{"formula": "LiWF6", "sg": "Fm-3m", "case": "Br substituting for F, 1 in 24", "xc": "SOGGA", "DOS near E_F (about ±0.4 eV) [states/eV per atom]": 0.975}
{"formula": "GeIrTi", "sg": "Pnma", "xc": "LDA", "DOS near E_F (about ±0.4 eV) [states/eV per atom]": 0.686}
{"formula": "Ag4CaLaSi4", "sg": "P4/mmm", "case": "antimony substitutional on silicon (site 1 of 2), 1 out of 16", "xc": "r2SCAN+SOC", "DOS near E_F (about ±0.4 eV) [states/eV per atom]": 0.260}
{"formula": "ScSe3Zr", "sg": "P-6c2", "xc": "PBEsol", "DOS near E_F (about ±0.4 eV) [states/eV per atom]": 0.306, "G_VRH [GPa]": 35.68, "Young's modulus (Voigt–Reuss–Hill average) [GPa]": 85.26, "stiffness matrix element C11 [GPa]": 77.33, "stiffness matrix element C12 [GPa]": 25.51, "stiffness matrix element C13 [GPa]": 21.96}
{"formula": "NbRh2Ru4Ta", "sg": "P4/mmm", "case": "tungsten substitutional on niobium, 1 out of 4", "xc": "PBEsol", "DOS near E_F (about ±0.4 eV) [states/eV per atom]": 0.906}
{"formula": "Pd5SnSe", "sg": "P4/mmm", "case": "Ge substituting for Sn, 1 in 4", "xc": "BEEF-vdW", "DOS near E_F (about ±0.4 eV) [states/eV per atom]": 0.577}
{"formula": "Rh7Y", "sg": "Fm-3m", "case": "copper substitutional on rhodium (next to 12 Rh), 1 out of 28", "xc": "r2SCAN", "DOS near E_F (about ±0.4 eV) [states/eV per atom]": 0.983}
{"formula": "Mo2P", "sg": "I4/mcm", "xc": "mBEEF", "DOS near E_F (about ±0.4 eV) [states/eV per atom]": 0.703}
{"formula": "NiV2Se6", "sg": "C2/m", "case": "Sn substituting for V, 1 in 6", "xc": "rVV10", "DOS near E_F (about ±0.4 eV) [states/eV per atom]": 0.503}
{"formula": "Sr3MgPd3", "sg": "Cmcm", "xc": "vdW-DF2", "DOS near E_F (about ±0.4 eV) [states/eV per atom]": 0.450}
{"formula": "CuGa3Ir4La2", "sg": "P-4m2", "xc": "PBEsol", "DOS near E_F (about ±0.4 eV) [states/eV per atom]": 0.482}
{"formula": "C3GaNb4", "sg": "P63/mmc", "case": "hafnium substitutional on niobium (3-fold site), 12.5% Hf doping", "xc": "HSE06", "DOS near E_F (about ±0.4 eV) [states/eV per atom]": 0.207}
{"formula": "Ba2Ga4Si3Zn", "sg": "P-4m2", "case": "neutral silicon monovacancy (5-fold site), 30-atom supercell", "xc": "WC", "DOS near E_F (about ±0.4 eV) [states/eV per atom]": 0.366}
{"formula": "IrRh5Al6", "sg": "C2/m", "xc": "r2SCAN+SOC", "DOS near E_F (about ±0.4 eV) [states/eV per atom]": 0.312}
{"formula": "ordered Ta0.75Nb0.25Mo", "sg": "Im-3m", "xc": "HSE06", "DOS near E_F (about ±0.4 eV) [states/eV per atom]": 0.668, "frequency of the highest optical mode at Γ in the computed cell [cm^-1]": 247.0, "ΔH_mix relative to Ta3Mo5 (Im-3m) and Ta3Nb5 (Im-3m) [meV atom⁻¹]": -47.04}
{"formula": "Au2Ba3P4Zn2", "sg": "P-3m1", "case": "neutral phosphorus on the gold site, 33-atom supercell", "xc": "HSE06", "DOS near E_F (about ±0.4 eV) [states/eV per atom]": 0.113}